Computed values

Calculations on one Ne atom in hydrogenated amorphous silicon carbide (SiC:H) with 42% H (modelled as Si40C44H60) (at one cell's lowest site, centred 2.13 Å from the nearest atom of the undisturbed glass, closest contact Ne to H 2.15 Å) with r²SCAN+rVV10 (remark: not checked against measurements; the glass is a bond-switching model) yield a binding energy of the dissolved species in the host (free gas as zero, negative if bound) of -0.04 eV and a solution-energy zero-point correction ΔE_ZPE of 0.02 eV.
Calculations on the point defect Ag_i in titanium(III) nitride (TiN) (Fm-3m) with PBEsol on r²SCAN geometries (remark: not checked against measurements) yield a heat of solution of Ag from bulk silver of 12.56 eV.
With PBE0-D3(BJ) on r²SCAN+rVV10 geometries, we obtain for one HCl molecule in a-SiO2 with OH:Si = 1:6 (Si36O75H6 cell) (lowest-energy interstitial site of one cell, centre 2.49 Å from the nearest pristine host atom, shortest contact with the host H···O 1.69 Å) (remark: not checked against measurements; the glass is a bond-switching model) a binding energy of the dissolved species in the host (free gas as zero, negative if bound) of -0.47 eV.
With DFT (r2SCAN), we obtain for an added Pt atom in a-Ta4N5 (initial guess: largest voids, structure relaxed, mean across sites) (remark: not checked against measurements; a learned potential made the glass) a heat of solution relative to bulk Pt of 0.09 eV.
With optB86b-vdW on r²SCAN geometries, we obtain for the point defect Si_N in niobium subnitride (Nb2N) (P-31m) (energetically preferred inequivalent site, rich-limit μ set by the bulk elements or by vacancies forming spontaneously, secondary compounds excluded) (remark: not checked against measurements) a Si impurity formation energy in the Nb-rich limit, referenced to bulk Si of 1.63 eV and a Si impurity formation energy in the N-rich limit, referenced to bulk Si of 4.78 eV.
With r²SCAN on r²SCAN+rVV10 geometries, we obtain for one triplet O2 molecule in HfSiO4 in non-crystalline form (most favorable site in one cell, center to nearest glass atom 2.92 Å before insertion, shortest contact after insertion 2.89 Å for O–O) (remark: not checked against measurements; a learned potential made the glass; the search can miss sites where the gas takes an electron or reacts) a binding energy of the dissolved species in the host (free gas as zero, negative if bound) of -0.09 eV.
Calculations on an extra Zn atom in amorphous InGaZnO4 (charge +2, Fermi level at mid-gap, mean over cells' lowest sites) with DFT (r2SCAN) (remark: not checked against measurements; a learned potential made the glass) yield a heat of solution relative to bulk Zn of -2.58 eV and a dissolution energy with respect to a free Zn atom of -4.05 eV.
With RPBE on r²SCAN geometries, we obtain for an added Mo atom in a-WN (initial guess: largest voids, structure relaxed, mean across sites) (remark: not checked against measurements; a learned potential made the glass) a heat of solution relative to bulk Mo of 0.19 eV.
With PBEsol on r²SCAN geometries, we obtain for Cu on Ta's site in Ta (P42/mnm) (the lowest of the inequivalent sites) (remark: not checked against measurements) a heat of solution of Cu from bulk copper of 0.18 eV.
With PBEsol on r²SCAN geometries, we obtain for an added La atom in a-Ru50Ta50 (initial guess: largest voids, structure relaxed, mean across sites) (remark: not checked against measurements; a learned potential made the glass) a heat of solution relative to bulk La of 1.62 eV.
With PBE0-D3(BJ) on r²SCAN+rVV10 geometries, we obtain for one Ne atom in amorphous SiO2 of low density (at one cell's lowest site, centred 3 Å from the nearest atom of the undisturbed glass, closest contact Ne to O 3.01 Å) (remark: not checked against measurements; the glass is a bond-switching model) a binding energy of the dissolved species in the host (free gas as zero, negative if bound) of -0.08 eV.
Calculations on the point defect H_i in molybdenum monocarbide (MoC) (P-6m2) (most favorable position, H surrounded by 3 Mo and 6 C atoms, with respect to H in gaseous H2) with RPBE on rescaled r²SCAN geometries (remark: not checked against measurements) yield a heat of solution without zero-point correction of 0.76 eV and an E_sol incl. r2SCAN ZPE of 0.89 eV.
Calculations on an extra W atom in amorphous Pd80Si20 (relaxed from the largest voids, mean over sites) with RPBE on r²SCAN geometries (remark: not checked against measurements; a learned potential made the glass) yield a heat of solution relative to bulk W of 1.40 eV and an E_sol at the saddle point of the easiest hop, referenced to bulk W of 2.35 eV.
With rev-vdW-DF2 on r²SCAN+rVV10 geometries, we obtain for one He atom in amorphous Si4O5N2 (at one cell's lowest site, centred 2.78 Å from the nearest atom of the undisturbed glass, closest contact He to O 2.80 Å) (remark: not checked against measurements; a learned potential made the glass) a binding energy of the dissolved species in the host (free gas as zero, negative if bound) of -0.03 eV.
Calculations on the point defect Cl_i in Ru2Al3 (I4/mmm) (most favorable position, Cl surrounded by 2 Al and 4 Ru atoms, supplied by HCl decomposition with H2 evolution) with PBEsol on rescaled r²SCAN geometries (remark: not checked against measurements) yield a heat of solution without zero-point correction of 4.79 eV and an E_sol incl. r2SCAN ZPE of 4.81 eV.
Calculations on the point defect H_i in niobium(IV) carbide (NbC) (Fm-3m) (energetically preferred site, H with 1 neighboring C, referenced to H2 gas) with PBEsol on rescaled r²SCAN geometries (remark: not checked against measurements; the defect's cell may have distorted, which slightly raises its energy) yield a heat of solution without zero-point correction of 1.90 eV and an E_sol incl. r2SCAN ZPE of 2.05 eV.
With DFT (r2SCAN), we obtain for an extra Ga atom in amorphous AlN (charge +1, Fermi level at mid-gap, mean over cells' lowest sites) (remark: not checked against measurements; a learned potential made the glass) a heat of solution relative to bulk Ga of 1.21 eV and a dissolution energy with respect to a free Ga atom of -1.63 eV.
Calculations on C trapped at a vacancy of Al in CoAl (Pm-3m) (C next to 4 Co and 1 Al, including the vacancy's formation, C taken from CH4 with release of H2, removed Al referred to the pure element) with PBEsol on rescaled r²SCAN geometries (remark: not checked against measurements; run without spin, though r2SCAN would give the crystal moments) yield a heat of solution without zero-point correction of 5.48 eV and an E_sol incl. r2SCAN ZPE of 4.93 eV.
Calculations on an added In atom in a-Si2N2O (+2 charge state, Fermi level at the middle of the gap, averaged over supercells using the most stable site in each) with HSE06 on r²SCAN geometries (remark: not checked against measurements; a learned potential made the glass; the guest binds to a flaw of the glass in some cells) yield a dissolution energy with respect to a free In atom of 0.81 eV.
With DFT (r2SCAN), we obtain for one oxygen atom captured by a single vacancy in wolfram (W) (Im-3m) (oxygen uptake from H2O with H2 evolution, at a site bordered by 5 W, counting the cost of creating the vacancy) (remark: not checked against measurements) a heat of solution without zero-point correction of 3.61 eV and a heat of solution with zero-point correction of 3.38 eV.
Calculations on one Ar atom in amorphous HfO2 (at one cell's lowest site, centred 2.24 Å from the nearest atom of the undisturbed glass, closest contact Ar to O 2.58 Å) with rev-vdW-DF2 on r²SCAN+rVV10 geometries (remark: not checked against measurements; a learned potential made the glass) yield a binding energy of the dissolved species in the host (free gas as zero, negative if bound) of 1.59 eV.
With RPBE on r²SCAN geometries, we obtain for interstitial Li in NiSi (Pnma) (remark: not checked against measurements) a heat of solution of Li from bulk lithium of 1.50 eV.
Calculations on the point defect Ru_W in tungsten mononitride (WN) (Pm-3m) (rich limits from the elemental reference phases or the onset of spontaneous vacancy formation, neglecting secondary compound phases) with DFT (r2SCAN) (remark: not checked against measurements) yield a Ru impurity formation energy in the W-rich limit, referenced to bulk Ru of 1.39 eV and a Ru impurity formation energy in the N-rich limit, referenced to bulk Ru of 0.43 eV.
Calculations on Co on Ti's site in TiAl3 (I4/mmm) (rich limits set by the pure elements or spontaneous vacancies, ignoring other compounds) with optB86b-vdW on r²SCAN geometries (remark: not checked against measurements) yield a Co impurity formation energy in the Ti-rich limit, referenced to bulk Co of 1.32 eV and a Co impurity formation energy in the Al-rich limit, referenced to bulk Co of -0.29 eV.